Calculated properties

r2SCAN run on substitutional Co (for Cu) at the Al-terminated θ-CuAl2 (001) ‖ TiN (001) coincidence-site interface, solute on an Cu site 2.2 Å from the interface, one per 0.72 nm², 1:4 cell match, 0° rotation, TiN strain 0.3% and 0.3% (remark: not checked against measurements; an idealized interface, with no sites tried inside the TiN) finished: E_seg relative to a substitutional site in bulk CuAl2 (negative if bound) = -0.44 eV
r2SCAN run on W_Cu at the (112)[1-10] symmetric tilt grain boundary in θ-CuAl2, solute swapped for a Cu atom 1.5 Å from the plane of the boundary, one per 0.83 nm² of boundary area (remark: not checked against measurements) finished: E_seg relative to a substitutional site in bulk CuAl2 (negative if bound) = -0.83 eV
r2SCAN run on Si substituting for Al at the metastable form of the coincidence interface of Al-terminated θ-CuAl2(001) with Ta-terminated WC-type TaN(0001), substituting on the most compressed Al site, one solute atom per 1.08 nm², matched at 3:15 surface cells, rotated by 15°, TaN strained by 0.1% and -3.7% (remark: not checked against measurements; an idealized interface, with no sites tried inside the TaN; the clean interface may be only metastable) finished: E_seg relative to a substitutional site in bulk CuAl2 (negative if bound) = -0.28 eV